polar Pca2₁ phase of ZrO2 with 3.12 cat.% Sc and Cl on 1.56% of anion sites, stress-free, one quasi-random Zr31ScO63Cl cell, lowest unconstrained path found for polarization reversal in 32 formula units by r2SCAN meta-GGA (remark: not checked against measurements; the saddle is unconfirmed) => polarization switching barrier 39.4 meV per formula unit
polar orthorhombic (Pca21) Hf0.5Zr0.5O2 with Ga on 3.12% of the cation sites and P on 3.12% of the cation sites, stress-free, one quasi-random Hf15Zr15GaPO64 cell, uniform polarization reversal with oxygen crossing the cation planes, through Pbcm by r2SCAN meta-GGA (remark: not checked against measurements) => polarization switching barrier 164.0 meV per formula unit, energy of the polarization-reversed state with respect to the starting state, for a fixed dopant arrangement 1.9 meV per formula unit, spontaneous polarization Ps (half the switched charge along c) 78.8 μC/cm²
Ca/Hf co-substituted wurtzite AlN with cation-site fractions of 16.7% Ca and 16.7% Hf, (0001) film at -1% biaxial strain, one quasi-random Al32Ca8Hf8N48 cell, lowest unconstrained path found for polarization reversal in 48 formula units by r2SCAN meta-GGA (remark: not checked against measurements) => polarization switching barrier 40.0 meV per formula unit
Ca/Ti co-substituted wurtzite AlN with cation-site fractions of 16.7% Ca and 16.7% Ti, (0001) film at +2% biaxial strain, one quasi-random Al32Ca8Ti8N48 cell, lowest unconstrained path found for polarization reversal in 48 formula units by r2SCAN+rVV10 (remark: not checked against measurements) => polarization switching barrier 43.5 meV per formula unit
Hf0.25Zr0.75O2:Ca (Pca2₁, 6.25% cation-site substitution, 3.12% of O sites vacant for charge balance), stress-free, one quasi-random Zr23Hf7Ca2O62 cell, uniform polarization reversal with the polar and spacer layers swapping roles by DFT (PBEsol) (remark: not checked against measurements) => polarization switching barrier 46.9 meV per formula unit, energy of the polarization-reversed state with respect to the starting state, for a fixed dopant arrangement 41.9 meV per formula unit, spontaneous polarization Ps (half the switched charge along c) 44.3 μC/cm²
polar orthorhombic (Pca21) Hf0.5Zr0.5O2 with Be on 3.12% of the cation sites and compensating vacancies on 1.56% of the O sites, (111) film at 0% biaxial strain, one quasi-random Zr16Hf15BeO63 cell, uniform polarization reversal with oxygen crossing the cation planes, through Pbcm by r2SCAN meta-GGA (remark: not checked against measurements) => polarization switching barrier 157.3 meV per formula unit, energy of the polarization-reversed state with respect to the starting state, for a fixed dopant arrangement 0.9 meV per formula unit, spontaneous polarization Ps (half the switched charge along c) 72.5 μC/cm²
polar Pca2₁ phase of HfO2 with 3.12 cat.% La and H on 1.56% of anion sites, stress-free, one quasi-random Hf31LaO63H cell, lowest unconstrained path found for polarization reversal in 32 formula units by DFT-LDA (remark: not checked against measurements) => polarization switching barrier 59.0 meV per formula unit
Hf0.5Zr0.5O2:Er (Pca2₁, 6.25% cation-site substitution, 1.56% of O sites vacant for charge balance), (111) film at +2% biaxial strain, one quasi-random Hf15Zr15Er2O63 cell, lowest unconstrained path found for polarization reversal in 32 formula units by r2SCAN+rVV10 (remark: not checked against measurements) => polarization switching barrier 21.0 meV per formula unit
Ge/Sn co-substituted Pca2₁ ZrO2 (Ge on 6.25% of cation sites, Sn on 6.25% of cation sites), stress-free, one quasi-random Zr28Ge2Sn2O64 cell, uniform polarization reversal with oxygen crossing the cation planes, through Pbcm by r2SCAN meta-GGA (remark: not checked against measurements) => polarization switching barrier 163.8 meV per formula unit, energy of the polarization-reversed state with respect to the starting state, for a fixed dopant arrangement 0.5 meV per formula unit, spontaneous polarization Ps (half the switched charge along c) 84.9 μC/cm²
polar orthorhombic Hf0.5Zr0.5O2 with Ti substituting for 12.5% of the cations, (111) film at -2% biaxial strain, one quasi-random Hf14Zr14Ti4O64 cell, uniform polarization reversal with the polar and spacer layers swapping roles by HSE06 on r2SCAN+rVV10 geometries (remark: not checked against measurements) => polarization switching barrier 30.4 meV per formula unit
polar orthorhombic (Pca21) Hf0.5Zr0.5O2 with Li on 6.25% of the cation sites and compensating vacancies on 4.69% of the O sites, stress-free, one quasi-random Hf15Zr15Li2O61 cell, uniform polarization reversal with oxygen crossing the cation planes, through Pbcm by HSE06 on r2SCAN+rVV10 geometries (remark: not checked against measurements; the polar phase is strongly distorted) => polarization switching barrier 187.0 meV per formula unit
HfO2:Sc (Pca2₁, 6.25% cation-site substitution, 1.56% of O sites vacant for charge balance), (001) film at +1% biaxial strain, one quasi-random Hf30Sc2O63 cell, uniform polarization reversal with oxygen crossing the cation planes, through Pbcm by r2SCAN meta-GGA (remark: not checked against measurements) => polarization switching barrier 182.1 meV per formula unit, energy of the polarization-reversed state with respect to the starting state, for a fixed dopant arrangement 2.0 meV per formula unit, spontaneous polarization Ps (half the switched charge along c) 69.7 μC/cm²